Computed values

crystal & space group & system & functional & volume [Å³ per atom] \\
\hline
Pt4SSe4Te3 & Cm & +1.2% biaxial strain in the (001) plane & PBE+D3(BJ) & 22 \\